Crystal; Symmetry; Case; Theory; Remark; Result
GeHf5N8; F-43m; -; MACE-MPA-0 (machine-learned potential); -; average volume per atom 12.7 Å3/atom
ordered InP0.5Sb0.5; P-4m2; -; DFT (LDA); without LO-TO splitting; highest optical phonon frequency at Γ 290 cm^-1
MgZnAl4O8; F-43m; at 20 GPa; DFT-PBE; -; "unit-cell parameter a 7.932 Å; ρ_calc 4.334 g/cm^3; average distance from each atom to its closest neighbor 1.886 Å; smallest first-neighbour distance of aluminum 1.882 Å; d_max from Al to its first coordination shell 1.887 Å; volumetric strain -8.557 %"
GeSi2; P-3m1; +2.4% axial strain along [1-100] at fixed cross-section; HSE06@PBE; doubtful: the k-points may have missed a band edge, or a crossing of bands; calculated E_gap 1.06 eV
ZnTeMoO6; -; isolated sheet, keeping the CdTeMoO6 lattice; DFT-PBEsol; -; calculated minimum direct energy gap 3.290 eV
NbW3CrN5; P3m1; -; DFT (LDA); -; average DOS within approximately ±0.2 eV of the Fermi level 0.568 states/eV per atom
cubic perovskite SrTiO3; -; -; DFT-PBEsol; doubtful; reciprocal of the direction-averaged inverse hole effective mass 1.114 m0
CuInO2; P3m1; -; DFT-PBE; -; "unit-cell parameter a 3.477 Å; unit cell dimension c 5.497 Å; ρ_calc 6.072 g/cm^3; average distance from each atom to its closest neighbor 2.086 Å; smallest first-neighbour distance of copper 2.035 Å; d_max from Cu to its first coordination shell 2.275 Å"